Computed values

| formula | space group | system | theory | remark | result |
|---|---|---|---|---|---|
| Hg8 S5 Se3 | P3m1, #156 | -0.8% uniaxial strain parallel to [0001] | DFT-PBEsol | - | volume 26.7 Å³/atom |
| Al1 In1 N2 | P3m1, #156 | - | DFT-PBEsol | - | shear modulus (Hill average) 72.64 GPa; Young's modulus (Hill average) 189.6 GPa; elastic constant C11 262.2 GPa; elastic constant C12 110.5 GPa; elastic constant C13 101.7 GPa |
| Cd3 In1 | Immm, #71 | [100] axis strained by +1.6%, remaining dimensions unchanged | PW91 | - | density of states within about 0.2 eV of the Fermi level 0.339 states/eV per atom; mean Fermi velocity 11.81 10⁵ m/s |
| Fe2PtPd3Ni2 | Pmm2 | +1.6% biaxial strain in the (001) plane | EAM (force field) | - | energy relative to the unstrained cell 2.623 meV/atom; mean in-plane stress, positive in tension 1.918 GPa |
| MgZnSnO4 | Imma | +1% biaxial strain in the (001) plane | rigid-ion Morse (force field) | - | volume 11.5 Å³/atom |
| simple cubic Se | Pm-3m, #221 | 4 GPa | CHGNet 0.3.0 (machine-learned potential) | - | enthalpy relative to the P3221 structure 136.8 meV/atom |
| Cd2 O1 S1 | P4/mmm, #123 | ε<sub>biax</sub> = +0.5% in the (110) plane | DFT-r2SCAN | - | energy relative to the unstrained cell 0.443 meV/atom; mean in-plane stress, positive in tension 0.835 GPa |
| Cd1 Mg1 S2 | R3m, #160 | ε<sub>biax</sub> = -1.5% in the (10-10) plane | DFT-PBEsol | - | volume 23.3 Å³/atom |
| Ge2 Hf2 O10 Zr1 | R3m, #160 | - | DFT-r2SCAN | doubtful | electron effective mass 1.45 m_e |
| Bi1 S3 Sb1 | - | 2D sheet, both in-plane lattice constants changed by +6% | HSE06@PBE | - | calculated smallest direct gap 1.722 eV |
| Si2 Sn1 | Imm2, #44 | +3.38% shear deformation between [010] and [001] | rev-vdW-DF2 | doubtful: the k-points may have missed a band edge, or a crossing of bands | electron effective mass 0.20 m_e |
| WMoSe3Te | P3m1 | -4.5% uniaxial strain along [1-100] | HSE06@PBE | - | calculated smallest direct gap 1.587 eV |
| Se1 Te1 V1 | P3m1, #156 | using the NiTeSe cell parameters | PBE+D3(BJ) | - | mean distance to the nearest neighbour 2.509 Å; mean distance from the V site to its 6 nearest neighbours 2.540 Å |
| S2 Ti1 | P-3m1, #164 | +2.4% uniaxial strain parallel to [1-100] | r2SCAN+rVV10 | - | lowest optical phonon at the zone centre (negative if imaginary) 127.5 cm⁻¹ |
| TiSn2S4Se2 | P-3m1 | - | PET-MAD-S 1.6+D3(BJ) (machine-learned potential) | - | volume 22.8 Å³/atom |
| NiMn | P4/mmm | +1.5% uniaxial strain along [001], other dimensions held | DFT-r2SCAN | doubtful | density of states within about 0.4 eV of the Fermi level 0.678 states/eV per atom |